- Co₄GaAlSn₂ (Pmmm): r²SCAN mean interatomic distance between tin and its 8 nearest neighbouring atoms 2.589 angstrom
- Pd₈SnGe (C2/m): r²SCAN mean interatomic distance between tin and its 8 nearest neighbouring atoms 2.600 angstrom, mean interatomic distance between germanium and its 8 nearest neighbouring atoms 2.507 angstrom